First-principles data

ωB97M-V//ωB97X-D3(BJ) run on gaseous OsO3, name: osmium trioxide finished: proportion of Os 5d character in the vertically ionised molecular orbital = 60 %, proportion of Os 6s character in the vertically ionised molecular orbital = 25 %, proportion of O 2p character in the vertically ionised molecular orbital = 14 %, r_rms of the orbital vacated on vertical ionisation = 1.3 Å
ωB97M-V//ωB97X-D3(BJ) run on gaseous OsOCl4, name: tetrachlorooxoosmium finished: proportion of Os 5d character in the vertically ionised molecular orbital = 56 %, proportion of Cl 3p character in the vertically ionised molecular orbital = 43 %, r_rms of the orbital vacated on vertical ionisation = 1.8 Å
ωB97M-V//ωB97X-D3(BJ) run on gaseous OsH2, name: osmium dihydride finished: proportion of Os 5d character in the vertically ionised molecular orbital = 98 %, r_rms of the orbital vacated on vertical ionisation = 1.1 Å
ωB97M-V//ωB97X-D3(BJ) run on gaseous Os(OH)2, name: dihydroxoosmium (remark: a ground state's spin is unsure; not a one-electron transition, so may not be a spectrum's first strong band) finished: proportion of Os 5d character in the vertically ionised molecular orbital = 99 %, r_rms of the orbital vacated on vertical ionisation = 1.1 Å
ωB97M-V//ωB97X-D3(BJ) run on gaseous OsO2, name: osmium dioxide finished: proportion of Os 5d character in the vertically ionised molecular orbital = 70 %, proportion of Os 6s character in the vertically ionised molecular orbital = 18 %, proportion of O 2p character in the vertically ionised molecular orbital = 11 %, r_rms of the orbital vacated on vertical ionisation = 1.3 Å